First-principles data

* ordered Mg0.2Cd0.8Se (I-4m2), (100) surface plane, 6.4 Å thick: PBEsol ionization potential 5.62 eV